First-principles data

When osmium monosilicide (OsSi) (space group Pm$\bar{3}$m, No. 221) (Si excess of 0.2 at.%) is calculated with r2SCAN + transition-state theory with r2SCAN vibrations (remark: this method missed its lab check on diffusion in compounds; uses lower magnetic states in which it wasn't relaxed; a lower path may exist), the activation energy for net-transport (not tracer) diffusion of Os at 300 °C is 4.11 eV, the base-10 logarithm of the net-transport diffusion coefficient of osmium, as distinct from its tracer value, in cm²/s at 100 °C is -59.9, the base-10 logarithm of the net-transport diffusion coefficient of osmium, as distinct from its tracer value, in cm²/s at 300 °C is -41.6, the base-10 logarithm of the net-transport diffusion coefficient of osmium, as distinct from its tracer value, in cm²/s at 400 °C is -35.9, the D$_{0}$ of Os for net transport (not tracer diffusion) is 3e-06 cm²/s and the activation volume for net-transport (non-tracer) diffusion of Os is 0.11 atomic volumes.